{"formula": "InAuCu", "sg": "Imma, #74", "xc": "r2SCAN", "shear elastic modulus [GPa]": 29.6, "E [GPa]": 81.4, "Poisson's ratio": 0.37, "density [g/cm^3]": 12, "bulk modulus [GPa]": 106, "universal anisotropy": 0.86}
{"formula": "InCo", "sg": "P6/mmm, #191", "xc": "r2SCAN", "shear elastic modulus [GPa]": 47.0, "E [GPa]": 122, "Poisson's ratio": 0.30, "density [g/cm^3]": 8.13, "bulk modulus [GPa]": 101, "universal anisotropy": 0.58}
{"formula": "RbAuH4", "sg": "C2/c", "xc": "r2SCAN", "shear elastic modulus [GPa]": 5.1, "E [GPa]": 13.2, "Poisson's ratio": 0.31, "density [g/cm^3]": 4.60, "bulk modulus [GPa]": 10.9, "universal anisotropy": 2.2}
{"formula": "AlCu₄Y₂Ge₃", "sg": "P4̄m2, #115", "xc": "r2SCAN", "shear elastic modulus [GPa]": 57.5, "E [GPa]": 147, "Poisson's ratio": 0.28, "density [g/cm^3]": 6.77, "bulk modulus [GPa]": 111, "universal anisotropy": 0.44}
{"formula": "RhFeO₄", "sg": "P2₁/c, #14", "xc": "r2SCAN+U", "shear elastic modulus [GPa]": 86.4, "E [GPa]": 226, "Poisson's ratio": 0.31, "density [g/cm^3]": 6.00, "bulk modulus [GPa]": 188, "universal anisotropy": 2.2}
{"formula": "KNbO₈P₂", "sg": "P2₁/c, #14", "xc": "r2SCAN", "shear elastic modulus [GPa]": 19.4, "E [GPa]": 48.6, "Poisson's ratio": 0.25, "density [g/cm^3]": 2.97, "bulk modulus [GPa]": 30.6, "universal anisotropy": 2.0}
{"formula": "MoLa₂CaO₆", "sg": "P2₁/c, #14", "xc": "r2SCAN+U", "shear elastic modulus [GPa]": 59.7, "E [GPa]": 158, "Poisson's ratio": 0.32, "density [g/cm^3]": 6.03, "bulk modulus [GPa]": 146, "universal anisotropy": 0.24}
{"formula": "Mn₈Nb₃Hf", "sg": "Cm, #8", "xc": "r2SCAN", "shear elastic modulus [GPa]": 100, "E [GPa]": 227, "Poisson's ratio": 0.13, "density [g/cm^3]": 8.29, "bulk modulus [GPa]": 103, "universal anisotropy": 0.05}